With MS-PBEl, we obtain for ZnP2 [Pna21] an electron effective mass m* of 0.50 m₀.